compound, space group, theory, formation enthalpy [eV per atom]
Al4C2SeS, "I-4, #82", r2SCAN meta-GGA, -0.64